Calculated properties

the indium lutetium oxide InLuO3 (space group R32, no. 155) (in the unit cell of GaLuO3) was studied in r²SCAN, where its me* equals 0.33 m0. Within LDA+U, grattarolaite (Fe3PO7) (remark: not the ground state; doubtful) is found to have a me* of 2.52 m0. Within PBE, Zn6S2Se3Te (space group P3m1, no. 156) (remark: doubtful: the gap is so narrow that the bands may be inverted) is found to have a me* of 0.10 m0. Within MS2, GeCO4 (space group F-43m, no. 216) is found to have a me* of 0.51 m0. Within PBE, ordered AlP0.875As0.125 (space group R3m, no. 160) is found to have a me* of 0.33 m0. Within PBEsol, Ga4Cl7 (space group R-3m) is found to have a me* of 0.66 m0. Within AM05, LaYAl2O6 (space group I-42m) is found to have a me* of 0.63 m0. Pb6SSe2Te3 (space group C2/m, no. 12) ((001) biaxial strain, ε = +2.4%) was studied in LDA (remark: doubtful: the gap is so narrow that the bands may be inverted), where its me* equals 0.11 m0. Within PW91, magnesium oxide (space group Fm-3m, no. 225) (+1.5% axial strain in the [110] direction) is found to have a me* of 0.34 m0. the barium iron hafnium oxide BaFe2HfO6 (space group R3, no. 146) ((10-10) biaxial strain, ε = +1%) was studied in PBE (remark: doubtful), where its me* equals 7.27 m0. Ca4PdO6 (space group R-3c) was studied in PBE, where its me* equals 1.73 m0. Experiment gives InGaZnO4 (amorphous) an electron mass of 0.34 m_e. InGaZnO4 (space group R3m) was studied in PBEsol, where its me* equals 0.19 m0. the magnesium cadmium mercury selenide MgCdHgSe3 (space group P3m1, no. 156) was studied in mBJ, where its me* equals 0.15 m0. Within PBE, monoclinic sodium hydroxide (biaxially strained by +2.25% in the (010) plane, cell otherwise fixed) is found to have a me* of 0.48 m0. Measurements on SiO2 (amorphous) find an electron mass of 0.5 m_e (film, tunnelling effective mass, thermally grown thin oxide, Fowler-Nordheim tunnelling). Within LDA, alpha-cristobalite silica (space group P43212, no. 96) (at p = 5 GPa) is found to have a me* of 0.48 m0. zinc indium selenide (space group Aem2, no. 39) ((001) biaxial strain, ε = -2.4%) was studied in PBEsol, where its me* equals 0.09 m0. Within PBE, ordered Mg0.25Cd0.75Se (space group Amm2, no. 38) (+3% axial strain in the [100] direction) is found to have a me* of 0.09 m0. Within PBEsol, ordered Sn0.5Si0.5O2 (space group F-43m, no. 216) is found to have a me* of 0.49 m0. Mg3H4O5 (space group P-3m1) (+2% uniaxial strain along [1-100]) was studied in PBEsol+D3, where its me* equals 0.42 m0. ScInN2 (space group R-3m) was studied in PW91 (remark: doubtful), where its me* equals 0.21 m0. Within optB88-vdW, InGa3Se3S (space group P3m1) (-2% biaxial strain in the (0001) plane) is found to have a me* of 0.13 m0. Within PBEsol, the scandium indium aluminum oxide ScIn2AlO6 (space group R3, no. 146) (+1% axial strain in the [0001] direction) is found to have a me* of 0.32 m0. w-BN (space group P63mc) (-1.2% uniaxial strain along [1-100]) was studied in PBE, where its me* equals 0.42 m0. Within r²SCAN, Ga4ScAlN6 (space group Cm) (-3.6% uniaxial strain along [001]) is found to have a me* of 0.23 m0.